First-principles data

According to r2SCAN+rVV10, S/Al(100) with 18.9 S atoms nm⁻² adsorbed on the originally clean surface (1.27 nm² cell) (remark: a rebuilt layer, which a real surface needn't reach) has a mean Bader charge before the modification (lifted surface Al bonded to 4 S of the added atoms) of 0.00 e, a mean Bader charge after the modification (lifted surface Al bonded to 4 S of the added atoms) of 2.37 e, a mean length of the intact back bonds to Al before the modification (lifted surface Al bonded to 4 S of the added atoms) of 2.820 Å and a mean length of the intact back bonds to Al after the modification (lifted surface Al bonded to 4 S of the added atoms) of 3.239 Å. According to r2SCAN+rVV10, initially bare rutile GeO2(110), after adsorbing 1.9 HBr per nm² (1.07 nm² cell) (remark: sensitive to the slab's thickness) has a mean Bader charge before the modification (surface O bonded to 1 H of the added atoms) of -1.23 e, a mean Bader charge after the modification (surface O bonded to 1 H of the added atoms) of -1.25 e, a mean length of the intact back bonds to Ge before the modification (surface O bonded to 1 H of the added atoms) of 1.787 Å and a mean length of the intact back bonds to Ge after the modification (surface O bonded to 1 H of the added atoms) of 1.920 Å. At the r2SCAN+rVV10 level, F/Au(100) with 11.9 F atoms nm⁻² adsorbed on the originally clean surface (1.34 nm² cell) (remark: a rebuilt layer, which a real surface needn't reach) shows a mean Bader charge before the modification (lifted surface Au bonded to 2 F of the added atoms) of -0.04 e, a mean Bader charge after the modification (lifted surface Au bonded to 2 F of the added atoms) of 0.75 e, a mean length of the intact back bonds to Au before the modification (lifted surface Au bonded to 2 F of the added atoms) of 2.899 Å and a mean length of the intact back bonds to Au after the modification (lifted surface Au bonded to 2 F of the added atoms) of 2.782 Å.